Simulation summary

crystal	space group	case	theory	result
Mo1 W2 Zr1	P2/m	pressure: 10 GPa	EAM (force field)	cell volume per atom 16.3 Å³/atom
ordered Ge₀.₂Si₀.₈C	R3m	-	LDA	E_f -0.13 eV per atom